DFT results

Q: What does DFT (r2SCAN) give for gallium tantalate (GaTaO<sub>4</sub>) (Cmmm, orthorhombic)?
A: The formation enthalpy is -2.7 eV/atom.

Task: estimate the DFT-PBEsol result for epsilon-bismuth oxide.
Answer: formation enthalpy -1.2 eV/atom
Experimentally, Bi2O3 (monoclinic, P21/c) has a formation enthalpy of -574 kJ/mol (298 K).

Q: What does DFT (r2SCAN) give for MnVO3 (P-1)?
A: The formation enthalpy is -2.4 eV/atom.

Q: What does r2SCAN+rVV10 give for K<sub>2</sub>Zn<sub>21</sub>Se<sub>22</sub> (P-4m2, tetragonal)?
A: The formation enthalpy is -0.8 eV/atom.

Task: estimate the DFT (r2SCAN) result for Sm2BiSb (P-6m2) (no spin).
Answer: formation enthalpy -1.3 eV/atom

Q: What does DFT (r2SCAN) give for ZrW<sub>3</sub>Zn (P4/nmm, tetragonal)?
A: The formation enthalpy is -0.1 eV/atom.

Q: What does HSE06+D3 give for BiInF<sub>8</sub> (I4/m, tetragonal)?
A: The formation enthalpy is -2.0 eV/atom.

Task: estimate the DFT (r2SCAN) result for Ag<sub>2</sub>ZnSi<sub>4</sub>H<sub>3</sub>I<sub>3</sub> (P-1, triclinic).
Answer: formation enthalpy -0.1 eV/atom

Q: What does DFT (r2SCAN) give for Sr<sub>12</sub>GdBi<sub>10</sub>Cu<sub>12</sub>ScS<sub>36</sub> (Pm, monoclinic)?
A: The formation enthalpy is -1.2 eV/atom.

Task: estimate the r2SCAN+rVV10 result for Zn2GaPN4 (I-4).
Answer: formation enthalpy -0.7 eV/atom

Task: estimate the r2SCAN+rVV10 result for KV<sub>2</sub>Mo<sub>2</sub>O<sub>8</sub>(AsO<sub>4</sub>) (P1, triclinic).
Answer: formation enthalpy -2.2 eV/atom

Task: estimate the DFT (r2SCAN) result for ZnV2O4 (Fd-3m).
Answer: formation enthalpy -2.4 eV/atom